Computed values

monoclinic SnSi₅Ge₆ (C2) was studied in DFT (r2SCAN), where its lattice constant a equals 12.60 Å, its lattice constant b equals 5.637 Å and its lattice constant c equals 7.965 Å.
orthorhombic GdCo₃Ni₂ (Cmmm) was studied in MACE-MPA-0 (machine-learned potential) (remark: not the ground state), where its bulk modulus equals 156 GPa.
The (11-20) surface of Pb2CGe (R3m) (4.0 Å film) was studied in DFT-PBE, where its electron affinity equals 3.91 eV.
Within DFT (LDA), the (111) surface of fluorite-type CoSi2 (Fm-3m) (15.3 Å film) is found to have a surface energy of 1.80 J/m2.